r²SCAN + SOC predicts that tetragonal Pt3Ni5 [P4/mmm] has a MCA constant of -0.64 MJ/m³ and a MCA energy of -0.080 meV per magnetic atom.